PBE gives MnFeB8 [P2/m] (-1% uniaxial strain along [001]) a longest distance from Fe to its first shell of neighbours of 2.248 Å and a mean transverse strain of 0.178 %.
PBEsol gives Fe2PtPdNi4 [Amm2] a longest distance from Fe to its first shell of neighbours of 2.675 Å.
PBE gives triphylite (LiFePO4) (-0.8% (100) biaxial strain) (remark: not the ground state) a longest distance from Fe to its first shell of neighbours of 2.259 Å and a strain normal to the (100) plane of 0.742 %.
PBEsol gives FeCoPt [C2/m] (+3% biaxial strain in the (100) plane) a longest distance from Fe to its first shell of neighbours of 2.721 Å and a strain normal to the (100) plane of -2.260 %.
PBEsol gives FeGe2 [Fmmm] (+2% biaxial strain in the (110) plane) a longest distance from Fe to its first shell of neighbours of 2.557 Å and a strain normal to the (110) plane of -1.100 %.
PBEsol predicts that Fe4Co3Ni [Cmmm] has a longest distance from Fe to its first shell of neighbours of 2.848 Å.
PBEsol gives marcasite-type FeP2 [Pnnm] (+1.5% biaxial strain in the (001) plane) a longest distance from Fe to its first shell of neighbours of 2.249 Å and a strain normal to the (001) plane of -0.649 %.
PBE gives MnFe2Pt [Pmm2] (+1% (100) biaxial strain) a longest distance from Fe to its first shell of neighbours of 3.053 Å.
PBE predicts that MoFeB [Fmmm] has a longest distance from Fe to its first shell of neighbours of 2.929 Å.
PBEsol predicts that Fe3Co2Ni [Cmmm] (+3% axial strain in the [100] direction) has a longest distance from Fe to its first shell of neighbours of 2.899 Å and a mean transverse strain of -1.150 %.
PBE gives Fe4PtNi3 [C2/m] (+1% (001) biaxial strain) a longest distance from Fe to its first shell of neighbours of 2.654 Å and a strain normal to the (001) plane of -1.064 %.
PBE gives ordered FeGa1.5Al1.5 [P2/m] (+1.5% (001) biaxial strain) a longest distance from Fe to its first shell of neighbours of 2.784 Å and a strain normal to the (001) plane of -1.024 %.
PBE gives Fe3PtPdNi [Amm2] (-1.6% axial strain in the [100] direction) a longest distance from Fe to its first shell of neighbours of 2.827 Å and a mean transverse strain of 0.413 %.
PBEsol gives FeCoPtNi [Pmm2] a longest distance from Fe to its first shell of neighbours of 2.611 Å.
PBE predicts that Fe8Co5Pd3 [Cmm2] has a longest distance from Fe to its first shell of neighbours of 3.049 Å.
PBE gives Fe3NiB4 [Pm] (+2.4% (010) biaxial strain) a longest distance from Fe to its first shell of neighbours of 2.228 Å and a strain normal to the (010) plane of -2.093 %.